DFT results

Task: estimate the DFT-r2SCAN result for RaSrSeTe [No. 160].
Answer: hole effective mass (harmonic mean over directions) 0.498 m₀

Q: What does MS1 give for Rb3AuBr2 [No. 139]?
A: The hole effective mass (harmonic mean over directions) is 1.492 m₀.

Task: estimate the mBJ result for Rb2SrMgBi2 [No. 115] (remark: doubtful).
Answer: hole effective mass (harmonic mean over directions) 2.545 m₀

Task: estimate the vdW-DF2 result for AlB2N2P [No. 119].
Answer: hole effective mass (harmonic mean over directions) 0.474 m₀, G_Hill 119.3 GPa, E_VRH 295.8 GPa, stiffness matrix element C11 433.8 GPa and stiffness matrix element C12 19.23 GPa

Q: What does DFT-r2SCAN give for CsInF2Cl2 [No. 123] (remark: doubtful)?
A: The hole effective mass (harmonic mean over directions) is 2.032 m₀.

Task: estimate the DFT-r2SCAN result for Sn3Pb2SeTe4 [No. 12].
Answer: hole effective mass (harmonic mean over directions) 0.064 m₀, ω_max(Γ) of the simulation cell 118.2 cm-1 and enthalpy of mixing ΔH_mix from the C2/m end members Pb5SeTe4 and Sn5SeTe4 4.186 meV atom⁻¹

Q: What does DFT-r2SCAN give for NaAcPb2Se4 [No. 139]?
A: The hole effective mass (harmonic mean over directions) is 0.166 m₀ and the ω_max(Γ) of the simulation cell is 149.2 cm-1.

Q: What does DFT-PBEsol give for Na2LaBiS4 [No. 10] (remark: doubtful: two programs disagree under PBEsol)?
A: The hole effective mass (harmonic mean over directions) is 0.545 m₀.

Task: estimate the r²SCAN+D3(BJ) result for PdGeS4 [No. 12].
Answer: hole effective mass (harmonic mean over directions) 0.811 m₀

Task: estimate the DFT-PBEsol result for Li2ZnSiS4 [Pmn21] (remark: doubtful).
Answer: hole effective mass (harmonic mean over directions) 1.280 m₀

Q: What does DFT (LDA) give for Cs3Ag3P2 [No. 166]?
A: The hole effective mass (harmonic mean over directions) is 0.933 m₀.

Task: estimate the WC result for CuAl2PS2 [I-4m2].
Answer: hole effective mass (harmonic mean over directions) 0.577 m₀

Task: estimate the HLE16 result for SrCa2MgO4 [No. 65].
Answer: hole effective mass (harmonic mean over directions) 1.139 m₀

Task: estimate the optB86b-vdW result for Rb2NaTa3O9 [No. 164] (remark: doubtful).
Answer: hole effective mass (harmonic mean over directions) 1.502 m₀

Task: estimate the DFT-r2SCAN result for KRbNa2Cd2Te4 [No. 21] (remark: doubtful).
Answer: hole effective mass (harmonic mean over directions) 0.638 m₀

Q: What does DFT-PBEsol give for Li3PSe3S [No. 8]?
A: The hole effective mass (harmonic mean over directions) is 0.969 m₀, the G_Hill is 9.37 GPa, the E_VRH is 25.43 GPa, the Hill-averaged Poisson ratio is 0.357 and the isotropic aggregate V_P is 3.695 km/s.

Q: What does DFT-r2SCAN give for SrAg2Se2 [No. 164]?
A: The hole effective mass (harmonic mean over directions) is 0.303 m₀.

Q: What does rMGGAC give for Al5P2SbAs2 [No. 5]?
A: The hole effective mass (harmonic mean over directions) is 0.431 m₀.

Q: What does HLE17 give for GaAl2As2Sb [No. 119]?
A: The hole effective mass (harmonic mean over directions) is 0.191 m₀.

Q: What does DFT-PBEsol give for Cu2Ga2SSe3 [C2]?
A: The hole effective mass (harmonic mean over directions) is 0.143 m₀, the G_Hill is 32.54 GPa, the E_VRH is 85.24 GPa, the Hill-averaged Poisson ratio is 0.310 and the isotropic aggregate V_P is 4.681 km/s.

Q: What does DFT (LDA) give for CsMgSb [No. 129]?
A: The hole effective mass (harmonic mean over directions) is 0.476 m₀, the G_Hill is 14.14 GPa, the E_VRH is 35.61 GPa, the stiffness matrix element C11 is 54.29 GPa and the stiffness matrix element C12 is 8.53 GPa.

Q: What does DFT-PBEsol give for TlMgZnBO3Br2 [No. 146]?
A: The hole effective mass (harmonic mean over directions) is 2.410 m₀, the G_Hill is 12.30 GPa, the E_VRH is 33.11 GPa, the stiffness matrix element C11 is 87.38 GPa and the stiffness matrix element C12 is 37.84 GPa.

Q: What does HLE17 give for LiHfIrGe [F-43m] (remark: doubtful)?
A: The hole effective mass (harmonic mean over directions) is 0.751 m₀.

Task: estimate the DFT (LDA) result for KSeO2H [P21/m] (remark: doubtful).
Answer: hole effective mass (harmonic mean over directions) 2.280 m₀